{"formula": "trigonal MgI₂(0001)/cubic Li₂Se(111) interface", "xc": "r²SCAN+rVV10", "work per unit area to separate the interface into two free surfaces [J/m2]": 0.231, "shortest interfacial contact distance [Å]": 2.99, "interface dipole barrier [eV]": -0.354}
{"formula": "tetragonal Zr₃Ge(110)/hexagonal Mg(101̄0) interface, fit 3", "xc": "r²SCAN+rVV10", "work per unit area to separate the interface into two free surfaces [J/m2]": 2.27, "shortest interfacial contact distance [Å]": 2.88, "ΔΦ (Zr₃Ge relative to Mg) [eV]": 0.162}
{"formula": "Pm-3m KMgF3(110) on R-3m RbLaO2(10-14)", "xc": "r²SCAN+rVV10", "work per unit area to separate the interface into two free surfaces [J/m2]": 0.393, "shortest interfacial contact distance [Å]": 2.60, "interface dipole barrier [eV]": 1.03}
{"formula": "I41/a BaWO4(001) on Cmcm BaZnOS(010)", "xc": "r²SCAN+rVV10", "work per unit area to separate the interface into two free surfaces [J/m2]": 0.560, "shortest interfacial contact distance [Å]": 2.81, "interface dipole barrier [eV]": -0.296}
{"formula": "cubic CaF₂(110)/monoclinic GdTaO₄(001) interface", "xc": "r²SCAN+rVV10", "work per unit area to separate the interface into two free surfaces [J/m2]": 1.05, "shortest interfacial contact distance [Å]": 2.22, "interface dipole barrier [eV]": -1.88}
{"formula": "hexagonal Ti₅Si₃(101̄0)/cubic V(110) interface", "xc": "r²SCAN+rVV10", "work per unit area to separate the interface into two free surfaces [J/m2]": 5.16, "shortest interfacial contact distance [Å]": 2.43, "ΔΦ (Ti₅Si₃ relative to V) [eV]": -0.335}
{"formula": "Fm-3m CaF2(111) on P63/mmc BN(0001), fit 2", "xc": "r²SCAN+rVV10", "work per unit area to separate the interface into two free surfaces [J/m2]": 0.280, "shortest interfacial contact distance [Å]": 2.86, "interface dipole barrier [eV]": 0.289}
{"formula": "monoclinic MoTe₂(001)/cubic MgO(100) interface", "xc": "r²SCAN+rVV10", "remark": "this method failed a lab check: work of separation", "work per unit area to separate the interface into two free surfaces [J/m2]": 0.387}
{"formula": "orthorhombic Mg₂SiO₄(101)/cubic Ge(100) interface", "xc": "r²SCAN+rVV10", "work per unit area to separate the interface into two free surfaces [J/m2]": 1.17, "shortest interfacial contact distance [Å]": 1.86, "interface dipole barrier [eV]": -1.48}
{"formula": "cubic TbHg(100)/cubic SrO(100) interface, fit 2", "xc": "r²SCAN+rVV10", "remark": "this method failed a lab check: work of separation", "work per unit area to separate the interface into two free surfaces [J/m2]": 1.01}
{"formula": "I4/mmm In(101) on Pm-3m CsBr(110)", "xc": "r²SCAN+rVV10", "remark": "this method failed a lab check: work of separation", "work per unit area to separate the interface into two free surfaces [J/m2]": 0.304}
{"formula": "cubic InP(110)/monoclinic Ba₃As₁₄(010) interface, fit 2", "xc": "r²SCAN+rVV10", "work per unit area to separate the interface into two free surfaces [J/m2]": 0.619, "shortest interfacial contact distance [Å]": 2.72, "interface dipole barrier [eV]": 0.466}
{"formula": "Fd-3m Si(111) on I41/a SrAu2O4(110)", "xc": "r²SCAN+rVV10", "work per unit area to separate the interface into two free surfaces [J/m2]": 3.88, "shortest interfacial contact distance [Å]": 1.58, "interface dipole barrier [eV]": -1.12}
{"formula": "hexagonal InN(101̄0)/orthorhombic InS(101) interface", "xc": "r²SCAN+rVV10", "work per unit area to separate the interface into two free surfaces [J/m2]": 1.38, "shortest interfacial contact distance [Å]": 2.18, "interface dipole barrier [eV]": -0.995}
{"formula": "cubic KTaO₃(110)/tetragonal BaTiO₃(110) interface, fit 2", "xc": "r²SCAN+rVV10", "work per unit area to separate the interface into two free surfaces [J/m2]": 2.98, "shortest interfacial contact distance [Å]": 1.99, "interface dipole barrier [eV]": 0.694}
{"formula": "double-layer Cu₂WS₄", "xc": "r²SCAN+rVV10", "remark": "this method failed a lab check: work of separation", "energy per unit area required to separate the layers [J/m2]": 0.286}
{"formula": "P-3m1 ZrTe2(0001) on P-3m1 SnS2(0001)", "xc": "r²SCAN+rVV10", "remark": "this method failed a lab check: work of separation", "work per unit area to separate the interface into two free surfaces [J/m2]": 0.226}
{"formula": "trigonal CaMg₂N₂(101̄1)/cubic YN(100) interface", "xc": "r²SCAN+rVV10", "work per unit area to separate the interface into two free surfaces [J/m2]": 1.64, "shortest interfacial contact distance [Å]": 2.10, "interface dipole barrier [eV]": -0.556}
{"formula": "Fd-3m Ag2MoO4(110) on P213 OsSi(110)", "xc": "r²SCAN+rVV10", "work per unit area to separate the interface into two free surfaces [J/m2]": 2.26, "shortest interfacial contact distance [Å]": 1.68, "interface dipole barrier [eV]": -0.498}
{"formula": "cubic KMgF₃(110)/trigonal BaZnO₂(011̄2) interface", "xc": "r²SCAN+rVV10", "work per unit area to separate the interface into two free surfaces [J/m2]": 1.52, "shortest interfacial contact distance [Å]": 2.02, "interface dipole barrier [eV]": 0.459}
{"formula": "Ir(001) coating on SnO2-terminated cubic perovskite-structured BaSnO₃(001)", "xc": "r²SCAN+rVV10", "remark": "this method failed a lab check: a work of adhesion's change between two substrates", "reversible work per unit area to separate the interface into two free surfaces [J/m2]": 2.33, "work of adhesion (capped at twice the metal surface energy) [J/m2]": 2.33, "equilibrium contact angle [°]": 110}
{"formula": "cubic Na₂S(111)/orthorhombic SnS(100) interface", "xc": "r²SCAN+rVV10", "work per unit area to separate the interface into two free surfaces [J/m2]": 0.353, "shortest interfacial contact distance [Å]": 2.98, "interface dipole barrier [eV]": -1.17}
{"formula": "tetragonal Ta₃B₂(111)/cubic BaSnO₃(110) interface", "xc": "r²SCAN+rVV10", "remark": "this method failed a lab check: work of separation", "work per unit area to separate the interface into two free surfaces [J/m2]": 3.74}
{"formula": "P6/mmm MgB2(10-11) on Fm-3m SrS(100)", "xc": "r²SCAN+rVV10", "remark": "this method failed a lab check: work of separation", "work per unit area to separate the interface into two free surfaces [J/m2]": 0.724}